First-principles data

PBE0-D3(BJ)//ωB97X-D3(BJ) gives the gas-phase oxidative addition Co(CO)2(NO) + CH4 → CoH(CH3)(CO)2(NO) (remark: the same calculation in ωB97M-V missed its lab check on transition metals' reaction enthalpies; spin-contaminated; a species has a lower, rearranged form; the path may end in a higher isomer of the product) a ΔH_rxn at 298 K of 91.6 kJ mol⁻¹. r2SCAN predicts that a Ga atom (with a share of the trapped electrons; neighbours O at 1.89, 1.91 and 1.93 Å; nearest metal Ga at 2.37 Å; 3.17 Å from the defect) at interstitial H (charge -1; as a hydroxyl; nearest metals Ga at 2.4 Å, Ga at 2.7 Å, Ga at 2.8 Å, Ga at 2.9 Å and Ga at 3.1 Å) in amorphous Ga2O3 (remark: not checked against measurements; a learned potential made the glass; metals trap two of the electrons, and in HSE06 such forms are almost never as stable as charge +1; without the cell's charged background, about 0.2 eV higher per unit of positive charge; with the core hole its sign may differ) has a ΔE_B(Ga 1s, initial state) with respect to the pristine-film Ga average of -0.24 eV and an initial-state gallium 1s core-electron binding energy minus that of the same atom without the defect of -0.14 eV. rev-vdW-DF2 gives CH4 adsorbed on Mo(110) precovered with 5.3 CH3 per nm² (1.12 nm² cell) an intra-adsorbate C–H bond length of 1.10 Å. r2SCAN gives migration of the F interstitial in titanium aluminide [P4/mmm] (highest saddle point along the three-dimensional migration path, F adjacent to 1 Al and 2 Ti) (remark: run without spin, though r2SCAN would give the crystal moments; rough, from a coarse k-mesh) a V_rel of 12.9 Å3.